Al2 As3 Ga4 P3 in P-4m2, Sn(Ga) (site 1 of 2), substituted fraction x = 1/16 by DFT-r2SCAN (remark: doubtful) → substitution energy E_sub 1.91 eV
Mn1 Ru3 V2(101) in P4/mmm, 11.3 Å slab by DFT-r2SCAN (remark: not the ground state) → total magnetic moment per atom 0.89 Bohr magnetons per atom
Ir1 Pt1 Si2 Y1(100) in P4/nmm, 10.2 Å slab by DFT-HSE06 → average DOS within approximately ±0.2 eV of the Fermi level 0.304 states/eV per atom
Ba1 Pd1 S2, (110)-cut slab, approximately 11 Å thick by TASK → theoretical lowest direct bandgap 0.680 eV
Au1 Ni5 Te8 in I-4m2, Co(Ni) (4-fold site), substituted fraction x = 1/10 by DFT-r2SCAN → average DOS within approximately ±0.4 eV of the Fermi level 0.600 states/eV per atom
Fe2 Mn1 Ni1(11-20) in P3m1, 6.1 Å slab by DFT-PBEsol (remark: doubtful) → average DOS within approximately ±0.2 eV of the Fermi level 1.042 states/eV per atom, spin polarization near the Fermi level -23.72 %, largest on-site spin moment 3.804 μB
SrAgIn in P-62m, (10-10) surface, 20.2 Å film by DFT-HSE06 → average DOS within approximately ±0.2 eV of the Fermi level 0.493 states/eV per atom
Hf2 Se6 Zr1 in P-31m by rev-vdW-DF2 (remark: doubtful: the gap is so narrow that the bands may be inverted) → m_e* 0.42 m_e